Computed values

crystal & system & functional & remark & result \\
\hline
freestanding GaN thin film with (0001) orientation and 6 cation layers derived from the wurtzite structure (P63mc) & adsorption of OH⁻ at the positive polar face and H⁺ at the opposite face, each at an areal density of 4 per 35 Å², 2×2 cell & r2SCAN+rVV10 & not checked against measurements; the relaxation didn't fully converge & average O–cation bond length for O coordinated by 4 cations in the film interior 2.10 Å; mean q$_{Bader}$ of O (4 cation neighbours, interior of the film) -1.31 e \\
Zn interstitial in a-GeO$_{2}$ & mean over the most stable site of each cell & r2SCAN+rVV10 on r2SCAN geometries & not checked against measurements; a learned potential made the glass & (+2/0) charge transition level above the VBM 2.20 eV \\